First-principles data

compound, space group, system, method, remark, result
titanium aluminum nitride TiAlN2, "I4_1/amd, No. 141", "V_N–B complex, B in V_N (3 Ti, 3 Al nearby), solution energy with vacancy formation, B from B2H6, H2 released, μ_N = elemental N", r2SCAN+rVV10 on rescaled r2SCAN geometries, not checked against measurements, heat of solution without zero-point correction 3.98 eV; solution energy including r2SCAN zero-point energy 3.67 eV
ruthenium monosilicide, "Pm-3m, No. 221", Hf dopant on a Ru site (Hf_{Ru}), RPBE on r2SCAN geometries, not checked against measurements; may not be converged with the cell's size, solution energy of Hf relative to bulk Hf and bulk Ru 2.24 eV
extra silver atom in amorphous hydrogenated silicon carbide (a-SiC:H) with H content of 42%, -, "charge 0 e, most stable site in each amorphous cell, cell-averaged", r2SCAN meta-GGA, not checked against measurements; the glass is a bond-switching model, solution energy with respect to elemental bulk Ag 2.19 eV; solution energy relative to a free silver atom -0.69 eV
amorphous GeS2, -, "one NH3 molecule, at one cell's lowest site, centred 2.81 Å from the nearest atom of the undisturbed glass, closest contact N to Ge 2.00 Å", r2SCAN on r2SCAN+rVV10 geometries, not checked against measurements; a learned potential made the glass; bonds of the glass change, "incorporation energy E_inc (free-gas reference, negative means bound) -1.04 eV"
HfN, Fm-3m, "interstitial He, most stable site, He next to 4 N and 4 Hf, He taken from He gas", RPBE on rescaled r2SCAN geometries, not checked against measurements, heat of solution without zero-point correction 4.48 eV; solution energy including r2SCAN zero-point energy 4.62 eV
Au, Fm-3m, Ni on Au's site, RPBE on r2SCAN geometries, not checked against measurements, Ni defect formation energy (reference: elemental bulk Ni) 0.36 eV
tantalum heminitride, "P-31m, No. 162", "V_N–P complex, lowest-energy N site, P with 6 Ta neighbours, incl. vacancy formation energy, P from PH3 with H2 as by-product, μ(N) from elemental N", PBEsol on rescaled r2SCAN geometries, not checked against measurements, heat of solution without zero-point correction 3.44 eV; solution energy including r2SCAN zero-point energy 3.29 eV
aluminium, "Fm-3m, No. 225", "S interstitial (S_{i}), ground-state site, S–Al coordination number 4, sulfur uptake from H2S with H2 evolution", r2SCAN meta-GGA, not checked against measurements, heat of solution without zero-point correction 2.31 eV; solution energy E_sol including zero-point energy 2.24 eV